Calculated properties

Compound, System, Method, Remark, Result
"Si(110), with one H on each top Si atom", "etch step (*Si)(*SiH)2SiH + HBr(g) → (*Si)(*SiH)2SiBr + H2(g) (HBr replacing H), 1.25 nm² cell", HSE06-D3(BJ)//r2SCAN+rVV10 with a CCSD(T) cluster correction, not checked against measurements, "adsorption energy before reaction (negative if bound) -0.13 eV; reaction energy (from the separated reactants to the separated products) -0.88 eV; reaction energy (from the separated reactants to the adsorbed products, before desorption) -0.15 eV"
OH-terminated amorphous SiO2 (4.1 OH/nm²), "reaction O-H* + SiHMe(OEt)2 → O-SiHMe(OEt)* + EtOH (first ligand exchange), 1.45 nm² simulation cell", ωB97M-V//r2SCAN+rVV10, not checked against measurements; one patch of a glass that a learned potential made, "adsorption energy before reaction (negative if bound) -1.30 eV; reaction energy (from the separated reactants to the separated products) -0.73 eV; reaction energy (from the separated reactants to the separated products, at the best site found) -0.89 eV; reaction energy (from the separated reactants to the adsorbed products, before desorption) -1.28 eV; desorption energy of the gaseous product 0.55 eV"
Cl-terminated Si(001)-(2×1) with one subsurface Ge atom directly below the reaction site, "reaction SiCl2(g) + Cl* → SiCl3* (insertion in a surface bond) at a surface Si atom, 2.36 nm² simulation cell", r2SCAN+rVV10, not checked against measurements, adsorption energy before reaction (negative if bound) -0.28 eV; reaction energy (from the separated reactants to the product) -1.68 eV